Within r2SCAN, IrWO4 (space group I41md) (remark: doubtful: the cell and its end members may not have kept one structure) is found to have an energy of mixing from IrO2 and WO2 in the P42/mnm structure of -13.33 meV/atom.